formula; symmetry; system; method; remark; relative total energy (I41/amd phase taken as zero) [meV/atom]
SiO2; I41/amd; relaxed from anatase; MACE-MPA-0+D3(BJ) (machine-learned potential); -; 125.1
ordered Hf0.5Zr0.5O2; Cmmm; -; revTPSS; doubtful: it includes the strain energy of another functional's geometry; 11.68